Within LDA, Hf2Ge [I4/mcm] (+0.5% uniaxial strain along [110]) is found to have a density of states within about 0.2 eV of the Fermi level of 0.396 states/eV per atom, an energy relative to the unstrained cell of 0.303 meV/atom and a uniaxial stress, positive in tension of 1.096 GPa.
Within AM05, Cd3ZnSTe3 [R3m] is found to have a calculated smallest direct gap of 0.272 eV.
CaMgSbH [P4/nmm] (on the lattice of CaMgBiH) was studied in PBEsol, where its lowest optical phonon at the zone centre (negative if imaginary) equals 82.32 cm⁻¹.
LiCu2VSe3S [Cm] was studied in LDA, where its bulk modulus equals 29 GPa.
MoRh6Si [P4/mmm] was studied in PBEsol, where its lowest optical phonon at the zone centre (negative if imaginary) equals 84.72 cm⁻¹.
Within r2SCANh, NaLa2FeO6 [R-3] is found to have a calculated band gap of 2.46 eV.
rhenium diboride (ReB2) [R-3m] (under biaxial strain of +1.6% in the (10-10) plane) was studied in r²SCAN, where its calculated band gap equals 0.00 eV.
GaAl4N5 [I4/m] (pressurized to 16 GPa) was studied in r²SCAN, where its lowest optical phonon at the zone centre (negative if imaginary) equals 277.4 cm⁻¹ and its lattice thermal conductivity across the c axis at 300 K equals 49.98 W/(m K).
Within optB88-vdW, barium iron tantalate (Ba2FeTaO6) [Fm-3m] (remark: not the ground state; doubtful: it includes the strain energy of another functional's geometry) is found to have a formation energy of -2.92 eV per atom.
Within r²SCAN, Al3GaS4Se2 [Cm] is found to have an electron effective mass of 0.47 electron masses.
lanthanum niobate (LaNbO4) [I41/a] (-3% [001] uniaxial strain) was studied in SOGGA, where its energy relative to the unstrained cell equals 5.571 meV/atom and its uniaxial stress, positive in tension equals -4.130 GPa.
Within PBEsol, Ga2PAs [Pmc21] (remark: doubtful) is found to have a mean electronic relative permittivity of 11.57 and a long-wavelength refractive index (mean over directions) of 3.402.
Within PET-OMat-S (machine-learned potential), GaAl2As2Bi [Cm] is found to have a volume of 26.6 Å³ per atom.
Within r2SCAN-L, RuNiGe2 [P4/mmm] is found to have a calculated band gap of 0.00 eV.
Within HISS, Pb2Fe2OS2F2 [I4/mmm] (at 6 GPa) is found to have a volume of 15.7 Å³ per atom.
zinc-blende LiI [F-43m] was studied in HSE06+BSE, where its binding energy of the lowest direct exciton equals 0.544 eV, its energy of the lowest bright exciton equals 4.864 eV and its refractive index at 589 nm with excitons equals 2.042. As measured, LiI (NaCl type, Fm-3m) has a refractive index of 1.96 (single crystal, at 470 nm).
Ni2CuSn [I4/mmm] (under biaxial strain of +2% in the (001) plane) was studied in r2SCAN+rVV10, where its density of states within about 0.2 eV of the Fermi level equals 0.581 states/eV per atom, its mean Fermi velocity equals 5.281 10⁵ m/s, its energy relative to the unstrained cell equals 1.503 meV/atom and its mean in-plane stress, positive in tension equals 0.640 GPa.
Within HSE06, SrRu2GeP [I4mm] is found to have a calculated band gap of 0.00 eV.
cristobalite-type BAsO4 [I-4] (+2.4% biaxial strain in the (110) plane) was studied in PET-MAD-S 1.6 (machine-learned potential) (remark: without LO-TO splitting), where its highest zone-center phonon equals 964 cm⁻¹.
Within rVV10, NaTaOCl4 [C2] is found to have a formation energy of -1.99 eV per atom.
In2GaAsP2 [I-4m2] was studied in HSE06 (remark: without LO-TO splitting), where its highest zone-center phonon equals 339 cm⁻¹.
BaSrNi2O6 [Fm-3m] was studied in HSE06 (remark: doubtful), where its bulk modulus equals 126 GPa.
Within SOGGA11-X, SrAgO2 [C2/m] (+1.2% [001] uniaxial strain) is found to have a calculated smallest direct gap of 3.430 eV.
ScZr2Al6 [P6/mmm] was studied in HSE06, where its density of states within about 0.2 eV of the Fermi level equals 0.299 states/eV per atom.
dimanganese arsenide (Mn2As) [P4/nmm] (uniaxial ε_[100] = +3%, ε_⊥ = 0) was studied in LDA, where its calculated band gap equals 0.00 eV.
V3C2N [Immm] (under biaxial strain of +0.5% in the (001) plane) was studied in GFN1-xTB (tight binding), where its volume equals 8.7 Å³ per atom.
Fe3Co4Ga [P4/mmm] was studied in optB88-vdW, where its calculated band gap equals 0.00 eV.
InAlN2 [P3m1] (-0.8% [1-100] uniaxial strain) was studied in r²SCAN (remark: without LO-TO splitting), where its highest zone-center phonon equals 729 cm⁻¹.
Ni3AuSn2 [P6/mmm] was studied in PBEsol, where its bulk modulus equals 137 GPa.
B4NP3 [P3m1] was studied in HSE06, where its calculated band gap equals 1.38 eV.
pentacopper silicide (Cu5Si) [P-62m] (uniaxial ε_[11-20] = -3%, ε_⊥ = 0) was studied in r²SCAN, where its calculated band gap equals 0.00 eV.
InP2O4Br [P4/mmm] was studied in HSE06 (remark: doubtful), where its calculated smallest direct gap equals 0.952 eV.